MnIrGa₂ (No. 123) by GGA-PBEsol => lattice constant a 2.874 Å, lattice constant c 6.479 Å, density 11.99 g/cm³, mean distance to the nearest neighbour 2.595 Å, shortest distance from Ir to its first shell of neighbours 2.607 Å, longest distance from Ir to its first shell of neighbours 3.240 Å
selenium (Se) (No. 221), relaxed from R3̄m by PBE+D3(BJ) => theoretical band gap 0.00 eV; vs lab value: Se (gray, helical chains, P3121): band gap 1.84 eV